fluorinated alpha-Al$_{2}$O$_{3}$(0001), 15.3 F/nm², ligand transfer F* + AlCl(CH3)2 → Cl* + AlF(CH3)2, which hands Cl to a top Al atom (originally bonded to 3 O and 3 F), 1.37 nm² surface cell | HSE06-D3(BJ)//r2SCAN+rVV10 (remark: not checked against measurements; a surface atom is also pulled from its site; the product has a lower form) | energy of reaction between the separated reactants and the separated products: 2.55 eV | desorption energy (E$_{des}$) of the gas-phase product: 1.88 eV
hydroxylated monoclinic ZrO2(-111), with 4.5 bridging OH per nm², reaction Hf(NMe2)4 → Hf(NMe2)3* + NMe2* (Hf(NMe2)4 = tetrakis(dimethylamido)hafnium), 1.33 nm² cell | ωB97M-V//r2SCAN+rVV10 (remark: not checked against measurements) | final-state energy with products adsorbed, relative to reactants at infinite separation: -2.70 eV
a-SiO$_{2}$ slab with 4.1 surface OH per nm², reaction O-H* + MoO2Cl2 → O-MoO2Cl* + HCl at a full inhibitor layer of butanoic acid (bound by nPrCOOH + OH* → C4H7O2* + H2O; 3.4 per nm²), 1.45 nm² supercell | HSE06-D3(BJ)//r2SCAN+rVV10 (remark: not checked against measurements; one patch of a glass that a learned potential made; the slab has a lower form) | final-state energy with products adsorbed, relative to reactants at infinite separation: 0.77 eV
reaction Rh(cod)(Cp)* → Rh(cyclo[CH2CH2CHCHCH2CHCHCH])(Cp)* + H* on Rh(111), cod: 1,5-cyclooctadiene | optB88-vdW//rev-vdW-DF2 (remark: this method puts whole depositions too far uphill; a bond is so stretched that an adsorbate may be little more than its pieces) | reaction energy with each species adsorbed separately: -1.47 eV